Calculated properties

Compound & Symmetry & Functional & Result \\
\hline
PtSiS & Pbca & r²SCAN & shortest Si–S distance 2.21 angstrom; shortest Pt–Si distance 2.36 angstrom \\
Zr5Co2Pt & I4/mcm & r²SCAN & worst-axis resistivity scaling figure of merit ρ0 × λ 26.7 ×10⁻¹⁶ Ω m² \\
ordered Sr0.5Ca0.5Pt2 & F-43m & r²SCAN & cell volume per atom 19.3 Å³ per atom \\
BiNiCrO5 & P-1 & r2SCAN+U & cell volume per atom 13.0 Å³ per atom \\
CuAlSnSe4 & I-4 & r2SCAN+rVV10 & shortest Al–Se distance 2.40 angstrom; shortest Cu–Se distance 2.42 angstrom; shortest Sn–Se distance 2.56 angstrom \\
Ca2ScNpN4 & P2/m & r²SCAN & CBM effective mass 0.42 m0 \\
HfAgZn2 & Cmcm & r²SCAN & spectral reflectance R(λ) at 450 nm 54 %; spectral reflectance R(λ) at 550 nm 55 %; spectral reflectance R(λ) at 633 nm 53 %; spectral reflectance R(λ) at 650 nm 53 % \\
NdOs4P12 & Im-3 & r²SCAN & NN P–P separation 2.32 angstrom; shortest Os–P distance 2.37 angstrom; shortest Nd–P distance 3.12 angstrom \\
C8H12N2S2Zn2 & Cmc21 & r2SCAN with spin–orbit coupling & spin splitting of the valence band 10 meV; valence-band spin-splitting coefficient α 0.19 eV Å; energy separation of the spin-split conduction bands 0.00 meV \\
ZnMnGeO4 & Pnma & r2SCAN+U shifted to the HSE06 gap & a-axis refractive index at 589 nm 1.88; nb(589 nm) 1.90; refractive index nc at 589 nm 1.95 \\
Cs2PO3F & Pnma & r²SCAN & average volume of cesium atoms by Bader partitioning 35.4 Å3; average volume of phosphorus atoms by Bader partitioning 3.0 Å3; average volume of oxygen atoms by Bader partitioning 18.5 Å3; average volume of fluorine atoms by Bader partitioning 17.3 Å3 \\
LiNiPaSe3 & P21/m & r²SCAN & conduction-band density-of-states effective mass 23 m0; conduction-band effective DOS at 300 K 2.8e+21 per cm³; energy separation between the two lowest conduction bands 0.00 eV; valence-band hole effective mass 8.3 m0; density of states effective mass of holes 11 m0; 300 K effective density of valence-band states NV 9.7e+20 per cm³ \\
Rb2Hg2SnI4 & I4/mmm & r2SCAN+rVV10 & cell volume per atom 38.8 Å³ per atom \\
MgSn2Te4 & C2/m & r2SCAN+rVV10 & cell volume per atom 30.9 Å³ per atom \\
Rb3InBr6 & P21/c & r2SCAN+rVV10 shifted to the HSE06 gap & refractive index n (λ → ∞) 1.73; high-frequency dielectric constant ε∞ 3.00; optical constant n at 589 nm 1.77; optical birefringence (λ → ∞) 0.005; birefringence (λ = 589 nm) 0.005; Abbe coefficient 28 \\
La6Ru2RhAu & R3 & r²SCAN & number of 5d electrons per lanthanum atom in filled states 2.1; band center ε_5d − EF of occupied La states -1.82 eV; number of 4f electrons per lanthanum atom in filled states 0.2; band center ε_4f − EF of occupied La states -1.71 eV; number of 4d electrons per ruthenium atom in filled states 7.5; band center ε_4d − EF of occupied Ru states -1.82 eV \\
Sn(BF4)F & Cc & r2SCAN+rVV10 & bulk modulus B0 21 GPa \\
Y8SiTe4S3 & R-3m & r2SCAN+rVV10 & Y 4d projected DOS at the Fermi level (states/eV per Y atom) 0.66; Si 3p projected DOS at the Fermi level (states/eV per Si atom) 0.11; Te 5s projected DOS at the Fermi level (states/eV per Te atom) 0.006; Te 5p projected DOS at the Fermi level (states/eV per Te atom) 0.095; S 3p projected DOS at the Fermi level (states/eV per S atom) 0.050 \\
Sr2Zn7Ga & P-4m2 & r²SCAN & worst-axis resistivity scaling figure of merit ρ0 × λ 20.7 ×10⁻¹⁶ Ω m² \\
Pb2AuNpO8 & C2/m & r²SCAN & average volume of lead atoms by Bader partitioning 16.0 Å3; average volume of gold atoms by Bader partitioning 17.9 Å3; average volume of neptunium atoms by Bader partitioning 14.2 Å3; average volume of oxygen atoms by Bader partitioning 13.9 Å3 \\
FeZnAl2 & P4/mmm & r²SCAN & worst-axis resistivity scaling figure of merit ρ0 × λ 19.0 ×10⁻¹⁶ Ω m² \\
La6SbAs2Te3 & C2/m & r2SCAN+rVV10 & cell volume per atom 32.5 Å³ per atom \\
Pd(AsF6)2 & P-1 & r2SCAN+rVV10 & elastic constant C24 -0.6 GPa; elastic constant C25 2.1 GPa; elastic constant C26 -2.5 GPa; elastic constant C34 -1.2 GPa; elastic constant C35 -2.5 GPa; elastic constant C36 -4.2 GPa \\
CuF2 & C2/m & r2SCAN shifted to the HSE06 gap & absorption threshold for vertical transitions at α = 1 μm⁻¹ 4.18 eV; theoretical absorption onset relative to the band gap 0.18 eV; absorption threshold for vertical transitions at α = 10 μm⁻¹ 4.37 eV; direct-transition absorption coefficient α(589 nm) 0.00 per μm; ideal PCE at 0.5 μm absorber thickness (direct transitions only) 0.0 % \\